amorphous Al₂O₃ with 7.2 OH per 100 Å² of surface, H2 adsorbed on a full inhibitor layer of pivalic acid (bound by tBuCOOH + OH* → C5H9O2* + H2O; 3.6 per nm²), 1.11 nm² cell, gas at 10 Pa
functional: transition-state theory on rev-vdW-DF2//r²SCAN+rVV10
remark: r2SCAN+rVV10 missed its lab check on layers' densities and losses; one patch of a glass that a learned potential made; the slab has a lower form
log10 of the equilibrium fractional coverage of the molecular (non-dissociated) precursor state at 250 °C, ignoring its reactions: -7.1